Computed values

Q: What does r2SCAN+rVV10 give for near-interface V_O, amorphous Al$_2$O$_3$ on 1L WSe$_2$ (interface 2, depth 3.8 Å into a-Al$_2$O$_3$, 3 aluminum neighbors) (remark: one site in one model; shallow levels aren't counted; a lower structure may be missing)?
A: The stable charge state q for all Fermi levels in the gap of the WSe$_2$ monolayer is 2 e.

Task: estimate the r2SCAN+rVV10 result for an O vacancy with 2 N in place of 2 O beside it near the interface of amorphous HfO2 on monolayer WSe2 (2.0 Å from interface 1 on the amorphous HfO$_2$ side) (remark: one site in one model; shallow levels aren't counted; a nearby site is lower; a lower state of another sort isn't counted; the defect moves or rebonds away from this site; includes a wider rearrangement of the stack).
Answer: stable charge state q for all Fermi levels in the gap of the WSe$_2$ monolayer 0.00 e